First-principles data

Q: What does DFT-r2SCAN give for ZnPtNiSc (#119)?
A: The field gradient Vzz (Ni) is 0.01 ×10²¹ V/m² and the field gradient Vzz (Pt) is 5.43 ×10²¹ V/m².

Task: estimate the DFT-r2SCAN result for Tb4IrIn (F-43m).
Answer: field gradient Vzz (Ir) 28.5 ×10²¹ V/m², field gradient's asymmetry (Ir) 0.00, quadrupole coupling size (Ir) 562 MHz and highest NQR line (Ir) 281 MHz

Q: What does DFT-r2SCAN give for AuNi2La4 (#9)?
A: The field gradient Vzz (Au) is 24.4 ×10²¹ V/m², the field gradient's asymmetry (Au) is 0.60, the quadrupole coupling size (Au) is 322 MHz and the highest NQR line (Au) is 171 MHz.

Q: What does DFT-r2SCAN give for AgSr4 (#87)?
A: The field gradient Vzz (Sr) is 1.83 ×10²¹ V/m², the field gradient's asymmetry (Sr) is 0.68, the quadrupole coupling size (Sr) is 13.5 MHz, the highest NQR line (Sr) is 2.17 MHz, the field gradient Vzz (Ag) is 0.55 ×10²¹ V/m² and the field gradient's asymmetry (Ag) is 0.00.

Q: What does DFT-r2SCAN give for AuPd2Hf (#123)?
A: The field gradient Vzz (Au) is 22.6 ×10²¹ V/m², the field gradient's asymmetry (Au) is 0.00, the quadrupole coupling size (Au) is 298 MHz and the highest NQR line (Au) is 149 MHz.

Task: estimate the DFT-r2SCAN result for Pt2SnSb (P-6m2).
Answer: field gradient Vzz (Pt) -12.6 ×10²¹ V/m² and field gradient's asymmetry (Pt) 0.00

Task: estimate the DFT-r2SCAN result for ErAuAl (Pnma).
Answer: field gradient Vzz (Au) 12.0 ×10²¹ V/m², field gradient's asymmetry (Au) 0.69, quadrupole coupling size (Au) 159 MHz and highest NQR line (Au) 85.3 MHz

Q: What does DFT-r2SCAN give for Ir2RhCaB2 (#65)?
A: The field gradient Vzz (Ir) is 7.93 ×10²¹ V/m², the field gradient's asymmetry (Ir) is 0.89, the quadrupole coupling size (Ir) is 157 MHz, the highest NQR line (Ir) is 88.0 MHz and the field gradient's asymmetry (B) is 0.33.

Q: What does DFT-r2SCAN give for GaAu2Cu8 (#2)?
A: The field gradient Vzz (Au) is 3.86 ×10²¹ V/m², the field gradient's asymmetry (Au) is 0.29, the quadrupole coupling size (Au) is 51.1 MHz and the highest NQR line (Au) is 25.9 MHz.

Q: What does r2SCAN+rVV10 give for IrHgTlCl6 (#149)?
A: The field gradient Vzz (Hg) is 9.58 ×10²¹ V/m², the field gradient's asymmetry (Hg) is 0.00, the quadrupole coupling size (Hg) is 89.7 MHz and the highest NQR line (Hg) is 44.8 MHz.

Task: estimate the DFT-r2SCAN result for Ti2CrCoIr2Ga2 (P-4m2).
Answer: field gradient Vzz (Co) -0.18 ×10²¹ V/m²

Task: estimate the DFT-r2SCAN result for AuPt2Cr (#123).
Answer: field gradient Vzz (Pt) -6.71 ×10²¹ V/m² and field gradient's asymmetry (Pt) 0.04

Q: What does r2SCAN+rVV10 give for OsLiCsCl6 (#149)?
A: The field gradient Vzz (Li) is 0.018 ×10²¹ V/m².

Q: What does DFT-r2SCAN give for Pd2PtAu3 (P-1)?
A: The field gradient Vzz (Pt) is -5.32 ×10²¹ V/m² and the field gradient's asymmetry (Pt) is 0.83.

Q: What does r2SCAN+U give for AuCu3F8 (#2)?
A: The field gradient Vzz (Au) is -10.4 ×10²¹ V/m², the field gradient's asymmetry (Au) is 0.72, the quadrupole coupling size (Au) is 137 MHz and the highest NQR line (Au) is 74.4 MHz.

Task: estimate the DFT-r2SCAN result for Ir2Sr3H12 (#164).
Answer: field gradient Vzz (Ir) 0.058 ×10²¹ V/m², field gradient's asymmetry (Ir) 0.00, quadrupole coupling size (Ir) 1.14 MHz and highest NQR line (Ir) 0.569 MHz

Q: What does DFT-r2SCAN give for PtRh4Ca2B4 (#69)?
A: The field gradient Vzz (Pt) is 24.2 ×10²¹ V/m² and the field gradient's asymmetry (Pt) is 0.60.

Task: estimate the r2SCAN+rVV10 result for AuRb2Fr3Sb2 (#166).
Answer: field gradient Vzz (Au) -51.1 ×10²¹ V/m² and field gradient's asymmetry (Au) 0.00

Q: What does DFT-r2SCAN give for AuPt2Ni (#166)?
A: The field gradient Vzz (Au) is 5.02 ×10²¹ V/m², the field gradient's asymmetry (Au) is 0.00, the quadrupole coupling size (Au) is 66.3 MHz and the highest NQR line (Au) is 33.2 MHz.

Task: estimate the DFT-r2SCAN result for Ho5Au2Sb (I4/mcm).
Answer: field gradient Vzz (Au) -16.7 ×10²¹ V/m², field gradient's asymmetry (Au) 0.70, quadrupole coupling size (Au) 220 MHz and highest NQR line (Au) 119 MHz

Q: What does DFT-r2SCAN give for AuCa2Ge2 (#12)?
A: The field gradient Vzz (Au) is 29.7 ×10²¹ V/m², the field gradient's asymmetry (Au) is 0.15, the quadrupole coupling size (Au) is 393 MHz and the highest NQR line (Au) is 197 MHz.

Task: estimate the DFT-r2SCAN result for IrPtB (P21/m).
Answer: field gradient Vzz (B) -0.40 ×10²¹ V/m², quadrupole coupling size (B) 0.397 MHz and highest NQR line (B) 0.199 MHz

Q: What does DFT-r2SCAN give for PtIr5V2 (#38)?
A: The field gradient Vzz (Pt) is -5.32 ×10²¹ V/m² and the field gradient's asymmetry (Pt) is 0.47.

Task: estimate the DFT-r2SCAN result for HoOsB2 (Pnma).
Answer: field gradient Vzz (Os) 16.6 ×10²¹ V/m², field gradient's asymmetry (Os) 0.72, quadrupole coupling size (Os) 346 MHz, highest NQR line (Os) 187 MHz and field gradient Vzz (B) 0.35 ×10²¹ V/m²

Task: estimate the DFT-r2SCAN result for ZrScY (#12).
Answer: field gradient Vzz (Zr) 4.11 ×10²¹ V/m², field gradient's asymmetry (Zr) 0.08, quadrupole coupling size (Zr) 17.5 MHz and highest NQR line (Zr) 5.24 MHz

Q: What does DFT-r2SCAN give for PtSrGeSi2 (#107)?
A: The field gradient Vzz (Pt) is -2.21 ×10²¹ V/m² and the field gradient's asymmetry (Pt) is 0.00.

Q: What does DFT-r2SCAN give for Al5PtIr4 (#123)?
A: The field gradient Vzz (Pt) is 2.70 ×10²¹ V/m² and the field gradient's asymmetry (Pt) is 0.00.

Q: What does DFT-r2SCAN give for Cu3PtLa3 (#44)?
A: The field gradient Vzz (Pt) is 26.0 ×10²¹ V/m² and the field gradient's asymmetry (Pt) is 0.38.

Task: estimate the DFT-r2SCAN result for Ca5Ge2Sb (#140).
Answer: field gradient Vzz (Ge) 14.1 ×10²¹ V/m², field gradient's asymmetry (Ge) 0.15, quadrupole coupling size (Ge) 66.7 MHz, highest NQR line (Ge) 11.1 MHz, field gradient Vzz (Sb) 3.19 ×10²¹ V/m² and field gradient's asymmetry (Sb) 0.43

Q: What does DFT-r2SCAN give for Ti4IrSb2 (I4/mcm)?
A: The field gradient Vzz (Ir) is -15.9 ×10²¹ V/m² and the field gradient's asymmetry (Ir) is 0.00.

Q: What does DFT-r2SCAN give for OsFrF6 (#166)?
A: The field gradient Vzz (Os) is -1.89 ×10²¹ V/m², the field gradient's asymmetry (Os) is 0.00, the quadrupole coupling size (Os) is 39.3 MHz and the highest NQR line (Os) is 19.7 MHz.

Task: estimate the DFT-r2SCAN result for Ir2La5Sb (#140).
Answer: field gradient Vzz (Ir) 5.15 ×10²¹ V/m², field gradient's asymmetry (Ir) 0.97, quadrupole coupling size (Ir) 102 MHz and highest NQR line (Ir) 58.2 MHz